Computed values

I2 adspecies on the Si-terminated (011) surface of IrSi (cell axes b < a < c) by rev-vdW-DF2 (remark: some starts fell apart, so it may be short-lived) => zero-point energy change on adsorption 0.01 eV, net Bader charge on the adsorbate -0.32 e, work function change on adsorption (one adsorbate per 1.57 nm²) 0.60 eV, highest harmonic wavenumber of the adsorbate 132 cm-1
SiH3Br adsorbed on the Si-terminated (112) surface of tetragonal MoSi2 by rev-vdW-DF2 => zero-point energy change on adsorption 0.02 eV, net Bader charge on the adsorbate 0.01 e, work function change on adsorption (one adsorbate per 1.24 nm²) -0.29 eV, highest harmonic wavenumber of the adsorbate 2197 cm-1